Simulation summary

| Formula | Symmetry | Functional | Formation energy from the elements [eV atom⁻¹] |
|---|---|---|---|
| Y4N2Br3Cl3 | Cm | PET-OMAD-S (machine-learned potential) | -2.1 |